HISS + transition-state theory with a kT/h prefactor predicts that near-interface O vacancy in HfO2/Ge(001) (0.4 Å into the amorphous HfO2 from interface 1, the upper (001) face of Ge against HfO2, total charge +2, reaction: H in the O vacancy + H on a nearby anion → the vacancy + H2) (remark: one path at one site in one model; the vacancy has moved by the end; not checked against measurements) has a common logarithm of the zero-point-corrected back-reaction rate in s⁻¹ at 125 °C of 3.2 and a common logarithm of the zero-point-corrected back-reaction rate in s⁻¹ at 400 °C of 7.4.